At the hybrid DFT (HSE06) level, the (100) surface plane of monoclinic In$_5$GaSb$_6$ [C2] (slab thickness = 13.7 Å) shows an ionization potential of 4.84 eV.
At the hybrid DFT (HSE06) level, the (11$\bar{2}$0) surface plane of rhombohedral FrKI$_2$ [R$\bar{3}$m] (slab thickness = 13.0 Å) shows an ionization potential of 5.80 eV.